Calculated properties

We ran r²SCAN with HSE06 band edges on substitutional Cl on the Se site in Na2Se3 (Pnma) (Wyckoff 4c, x = 0.25, y = 0.25, z = 0.84, in the chemical potential limit that most favors the defect) (remark: further charges may be stable) and found that its formation energy with Fermi level at valence band top (charge +1) is 0.89 eV and its formation energy with Fermi level at valence band top (charge -1) is 1.69 eV. We ran r²SCAN+rVV10 with HSE06 band edges on a missing Cr atom in CrO3 (Ama2) (chemical potentials set by the host's decomposition products) and found that its formation energy with Fermi level at valence band top (charge +1) is 1.08 eV, its formation energy with Fermi level at valence band top (charge 0) is 2.25 eV, its formation energy with Fermi level at valence band top (charge -1) is 4.50 eV and its formation energy with Fermi level at valence band top (charge -2) is 7.27 eV.